{"formula": "HCOOH* → CHOH* + O* on ethylbenzene-precovered Mo(321) (1.2 molecules/nm²)", "case": "1.67 nm² cell, PhEt: ethylbenzene", "xc": "optB88-vdW//rev-vdW-DF2", "remark": "the same calculation in rev-vdW-DF2 missed its lab check on clean surfaces' barriers; the clean surface's cell may differ in width", "change in transition-state energy from the clean surface, with both energies relative to the gas [eV]": -0.16}